Computed values

When RbLiMnTe2 (space group I-4m2) is calculated with HSE06, the computed least direct gap is 3.07 eV and the computed band gap with spin-orbit coupling is 2.72 eV.